Computed values

Calculations on BaPd (Pnma) with DFT (r2SCAN) (remark: metallic, and in good metals electrons carry most of the heat) yield a Pugh's ratio B/G of 2.53, a longitudinal wave speed c_L of 2.87 km/s, a transverse sound velocity of 1.46 km/s, a Debye-averaged speed of sound of 1.64 km/s, a Debye characteristic temperature of 156 K and an amorphous limit of the lattice thermal conductivity of 0.33 W m⁻¹ K⁻¹.
With r2SCAN+U, we obtain for Fe3OF5 (C2/m) a Pugh's ratio B/G of 2.85, a longitudinal wave speed c_L of 6.39 km/s, a transverse sound velocity of 3.12 km/s, a Debye-averaged speed of sound of 3.51 km/s, a Debye characteristic temperature of 459 K and an amorphous limit of the lattice thermal conductivity of 1.4 W m⁻¹ K⁻¹.
With r2SCAN+rVV10, we obtain for CaYIn2Te4 (P2/m, #10) (remark: metallic, and in good metals electrons carry most of the heat) a Pugh's ratio B/G of 1.71, a longitudinal wave speed c_L of 3.47 km/s, a transverse sound velocity of 1.99 km/s, a Debye-averaged speed of sound of 2.21 km/s, a Debye characteristic temperature of 207 K and an amorphous limit of the lattice thermal conductivity of 0.41 W m⁻¹ K⁻¹.
Calculations on MgGaO(BO3) (Pnma) with DFT (r2SCAN) yield a Pugh's ratio B/G of 2.00, a longitudinal wave speed c_L of 7.99 km/s, a transverse sound velocity of 4.38 km/s, a Debye-averaged speed of sound of 4.88 km/s, a Debye characteristic temperature of 689 K and an amorphous limit of the lattice thermal conductivity of 2.1 W m⁻¹ K⁻¹.
Calculations on ScZr2Rh3 (P4/mmm, #123) with DFT (r2SCAN) (remark: metallic, and in good metals electrons carry most of the heat) yield a Pugh's ratio B/G of 6.05, a longitudinal wave speed c_L of 4.78 km/s, a transverse sound velocity of 1.76 km/s, a Debye-averaged speed of sound of 2.00 km/s, a Debye characteristic temperature of 230 K and an amorphous limit of the lattice thermal conductivity of 0.69 W m⁻¹ K⁻¹.
With DFT (r2SCAN), we obtain for RuIr5Ga4 (P4/mmm, #123) (remark: metallic, and in good metals electrons carry most of the heat) a Pugh's ratio B/G of 2.59, a longitudinal wave speed c_L of 4.97 km/s, a transverse sound velocity of 2.51 km/s, a Debye-averaged speed of sound of 2.81 km/s, a Debye characteristic temperature of 348 K and an amorphous limit of the lattice thermal conductivity of 0.96 W m⁻¹ K⁻¹.
With DFT (r2SCAN), we obtain for Y12Co6Bi (Im-3, #204) (remark: metallic, and in good metals electrons carry most of the heat) a Pugh's ratio B/G of 1.76, a longitudinal wave speed c_L of 4.08 km/s, a transverse sound velocity of 2.32 km/s, a Debye-averaged speed of sound of 2.58 km/s, a Debye characteristic temperature of 265 K and an amorphous limit of the lattice thermal conductivity of 0.58 W m⁻¹ K⁻¹.
Calculations on Ni5O8 (C2/m, #12) with r2SCAN+U yield a Pugh's ratio B/G of 2.18, a longitudinal wave speed c_L of 6.93 km/s, a transverse sound velocity of 3.70 km/s, a Debye-averaged speed of sound of 4.13 km/s, a Debye characteristic temperature of 582 K and an amorphous limit of the lattice thermal conductivity of 1.8 W m⁻¹ K⁻¹.
Calculations on Sr2Pd3AlGe4 (P-4m2, #115) with DFT (r2SCAN) (remark: metallic, and in good metals electrons carry most of the heat) yield a Pugh's ratio B/G of 2.84, a longitudinal wave speed c_L of 4.37 km/s, a transverse sound velocity of 2.14 km/s, a Debye-averaged speed of sound of 2.40 km/s, a Debye characteristic temperature of 264 K and an amorphous limit of the lattice thermal conductivity of 0.65 W m⁻¹ K⁻¹.
Calculations on CaY3In2 (Pmma, #51) with DFT (r2SCAN) (remark: metallic, and in good metals electrons carry most of the heat) yield a Pugh's ratio B/G of 1.52, a longitudinal wave speed c_L of 4.31 km/s, a transverse sound velocity of 2.55 km/s, a Debye-averaged speed of sound of 2.82 km/s, a Debye characteristic temperature of 274 K and an amorphous limit of the lattice thermal conductivity of 0.56 W m⁻¹ K⁻¹.
Calculations on LiGdPdSn (F-43m, #216) with DFT (r2SCAN) yield a Pugh's ratio B/G of 1.81, a longitudinal wave speed c_L of 4.24 km/s, a transverse sound velocity of 2.39 km/s, a Debye-averaged speed of sound of 2.66 km/s, a Debye characteristic temperature of 295 K and an amorphous limit of the lattice thermal conductivity of 0.70 W m⁻¹ K⁻¹.
With DFT (r2SCAN), we obtain for Sc4Ir3Al16 (P4/mmm, #123) (remark: metallic, and in good metals electrons carry most of the heat) a Pugh's ratio B/G of 1.73, a longitudinal wave speed c_L of 6.26 km/s, a transverse sound velocity of 3.57 km/s, a Debye-averaged speed of sound of 3.97 km/s, a Debye characteristic temperature of 458 K and an amorphous limit of the lattice thermal conductivity of 1.1 W m⁻¹ K⁻¹.
With r2SCAN+U, we obtain for Sr2ZrMoO6 (P21/c, #14) a Pugh's ratio B/G of 2.07, a longitudinal wave speed c_L of 6.96 km/s, a transverse sound velocity of 3.77 km/s, a Debye-averaged speed of sound of 4.21 km/s, a Debye characteristic temperature of 528 K and an amorphous limit of the lattice thermal conductivity of 1.4 W m⁻¹ K⁻¹.
Calculations on RbMnSe2 (I-4m2, #119) with r2SCAN+rVV10 (remark: metallic, and in good metals electrons carry most of the heat) yield a Pugh's ratio B/G of 2.18, a longitudinal wave speed c_L of 3.43 km/s, a transverse sound velocity of 1.83 km/s, a Debye-averaged speed of sound of 2.05 km/s, a Debye characteristic temperature of 202 K and an amorphous limit of the lattice thermal conductivity of 0.43 W m⁻¹ K⁻¹.
With DFT (r2SCAN), we obtain for Zr5Si2Bi (I4/mcm) (remark: metallic, and in good metals electrons carry most of the heat) a Pugh's ratio B/G of 1.71, a longitudinal wave speed c_L of 5.46 km/s, a transverse sound velocity of 3.13 km/s, a Debye-averaged speed of sound of 3.48 km/s, a Debye characteristic temperature of 378 K and an amorphous limit of the lattice thermal conductivity of 0.87 W m⁻¹ K⁻¹.
Calculations on La3RhGa3Si2 (P-62m, #189) with DFT (r2SCAN) (remark: metallic, and in good metals electrons carry most of the heat) yield a Pugh's ratio B/G of 1.90, a longitudinal wave speed c_L of 4.47 km/s, a transverse sound velocity of 2.49 km/s, a Debye-averaged speed of sound of 2.77 km/s, a Debye characteristic temperature of 295 K and an amorphous limit of the lattice thermal conductivity of 0.67 W m⁻¹ K⁻¹.
With DFT (r2SCAN), we obtain for Sc4Sn3 (I-43d) (remark: metallic, and in good metals electrons carry most of the heat) a Pugh's ratio B/G of 1.73, a longitudinal wave speed c_L of 4.96 km/s, a transverse sound velocity of 2.83 km/s, a Debye-averaged speed of sound of 3.15 km/s, a Debye characteristic temperature of 325 K and an amorphous limit of the lattice thermal conductivity of 0.71 W m⁻¹ K⁻¹.
With r2SCAN+rVV10, we obtain for C26H6F10N2 (P-1, #2) a Pugh's ratio B/G of 2.64, a longitudinal wave speed c_L of 3.70 km/s, a transverse sound velocity of 1.85 km/s, a Debye-averaged speed of sound of 2.08 km/s, a Debye characteristic temperature of 276 K and an amorphous limit of the lattice thermal conductivity of 0.82 W m⁻¹ K⁻¹.
Calculations on ferroelectric potassium dihydrogen phosphate with DFT (r2SCAN) yield a Pugh's ratio B/G of 1.73, a longitudinal wave speed c_L of 4.68 km/s, a transverse sound velocity of 2.67 km/s, a Debye-averaged speed of sound of 2.97 km/s, a Debye characteristic temperature of 385 K and an amorphous limit of the lattice thermal conductivity of 1.1 W m⁻¹ K⁻¹. Experimentally, KH2PO4 (I-42d) has a longitudinal speed of sound of 5.5 km/s and a Debye temperature of 237 K (from elastic constants).
With DFT (r2SCAN), we obtain for ScAuAl (P-62m, #189) (remark: metallic, and in good metals electrons carry most of the heat) a Pugh's ratio B/G of 3.38, a longitudinal wave speed c_L of 4.49 km/s, a transverse sound velocity of 2.07 km/s, a Debye-averaged speed of sound of 2.33 km/s, a Debye characteristic temperature of 262 K and an amorphous limit of the lattice thermal conductivity of 0.69 W m⁻¹ K⁻¹.
With DFT (r2SCAN), we obtain for Mg4RhAu2 (R-3m, #166) (remark: metallic, and in good metals electrons carry most of the heat) a Pugh's ratio B/G of 2.34, a longitudinal wave speed c_L of 4.12 km/s, a transverse sound velocity of 2.15 km/s, a Debye-averaged speed of sound of 2.40 km/s, a Debye characteristic temperature of 272 K and an amorphous limit of the lattice thermal conductivity of 0.68 W m⁻¹ K⁻¹.
Calculations on BiGaRh2S6 (P21/m, #11) with DFT (r2SCAN) yield a Pugh's ratio B/G of 1.79, a longitudinal wave speed c_L of 4.31 km/s, a transverse sound velocity of 2.44 km/s, a Debye-averaged speed of sound of 2.71 km/s, a Debye characteristic temperature of 297 K and an amorphous limit of the lattice thermal conductivity of 0.69 W m⁻¹ K⁻¹.
Calculations on Y3Zn4Si4 (Immm, #71) with DFT (r2SCAN) (remark: metallic, and in good metals electrons carry most of the heat) yield a Pugh's ratio B/G of 1.50, a longitudinal wave speed c_L of 5.84 km/s, a transverse sound velocity of 3.47 km/s, a Debye-averaged speed of sound of 3.84 km/s, a Debye characteristic temperature of 434 K and an amorphous limit of the lattice thermal conductivity of 1.0 W m⁻¹ K⁻¹.
Calculations on AgHg2BS4 (Pmn21) with DFT (r2SCAN) yield a Pugh's ratio B/G of 3.13, a longitudinal wave speed c_L of 3.85 km/s, a transverse sound velocity of 1.83 km/s, a Debye-averaged speed of sound of 2.05 km/s, a Debye characteristic temperature of 222 K and an amorphous limit of the lattice thermal conductivity of 0.55 W m⁻¹ K⁻¹.